Simulation summary

According to HSE06, monoclinic La2Si2O7 (C2/m) (constrained to the Gd2Si2O7 lattice) has a calculated band gap of 6.5 eV.

At the BEEF-vdW level, orthorhombic ordered Mg0.625Hg0.375 (Cmmm) shows a calculated band gap of 0.0 eV. When Mg0.625Hg0.375 (hP16 (Mn5Si3 type), P63/mcm) is measured, the band gap is 0 eV (a metal, no gap).

According to r2SCAN, tetragonal Cu4Pd5 (I4/mmm) (+1% (100) biaxial strain) has a calculated band gap of 0.0 eV.

According to HSE06, monoclinic Li2Se2BiPS2 (Pm) has a calculated band gap of 0.3 eV.

At the r²SCAN-L level, BeMg6Te7 (R3) shows a mean electron mass of 0.41 electron masses.

According to MS1, monoclinic Mn2P2O7 (P2_1/c) has a mean electron mass of 0.44 electron masses.

According to r²SCAN+D3(BJ), TaW3S4Se4 (Imm2) (-2.4% biaxial strain in the (010) plane) has a longest distance from S to its first shell of neighbours of 2.427 Å and a strain normal to the (010) plane of 1.014 %.

According to r2SCAN, monoclinic Hg8SeS3Te4 (C2) has a calculated band gap of 0.0 eV.